| Crystal | Space group | Case | Functional | Remark | Result |
|---|---|---|---|---|---|
| alpha-quartz SiO2 | P3221 | C on O's site next to interstitial F, charge 0, spin 1/2, about C1 symmetry, nucleus: F with 1 C at 1.36 Å, part of the defect, 1.36 Å from the atom with the most spin | r²SCAN on HSE06 geometries | in a test radical the isotropic part was over 25% off the all-electron value | ¹⁹F isotropic hyperfine interaction A_iso 206 MHz; ¹⁹F axial hyperfine parameter (A∥ − a_iso)/2 223 MHz |
| bixbyite In2O3 | - | F interstitial defect adjacent to a Ge atom occupying an In lattice site (F_{i}–Ge_{In}), charge +1, spin 1/2, on the In site with 6 O at a mean 2.18 Å, about C1 symmetry, nucleus: F with 2 In at 2.10 to 2.14 Å and 1 O at 2.34 Å, part of the defect, 2.34 Å from the atom with the most spin | hybrid DFT (HSE06) | a lower, rearranged state exists; in a test radical the isotropic part was over 25% off the all-electron value | ¹⁹F isotropic hyperfine interaction A_iso 83.0 MHz; ¹⁹F axial hyperfine parameter (A∥ − a_iso)/2 99.4 MHz |
| beta-Ga2O3 | C2/m | vacancy on the Ga sublattice adjacent to a F atom occupying an O lattice site (V_{Ga}–F_{O}), charge -1, spin 1/2, on the Ga site with 4 O at a mean 1.84 Å and the O site with 3 Ga at a mean 1.91 Å, about Cs symmetry, nucleus: F with 2 Ga at 1.95 to 1.96 Å, part of the defect, 6.31 Å from the atom with the most spin | DD-PBE0 on HSE06 geometries | - | ¹⁹F isotropic hyperfine interaction A_iso 0.29 MHz; ¹⁹F axial hyperfine parameter (A∥ − a_iso)/2 -0.22 MHz; Voronoi atomic spin population ρ 0.000 electrons |
| m-HfO2 | - | F interstitial defect adjacent to a F atom occupying an O lattice site (F_{i}–F_{O}), charge +1, spin 1/2, on the O site with 3 Hf at a mean 2.08 Å, about C1 symmetry, nucleus: F with 1 O at 2.13 Å, 3 Hf at 2.22 to 2.47 Å and 1 F at 2.29 Å, part of the defect, 2.13 Å from the atom with the most spin | PBEsol on HSE06 geometries | a lower, rearranged state exists; in a test radical the isotropic part was over 25% off the all-electron value | ¹⁹F isotropic hyperfine interaction A_iso 253 MHz; ¹⁹F axial hyperfine parameter (A∥ − a_iso)/2 165 MHz |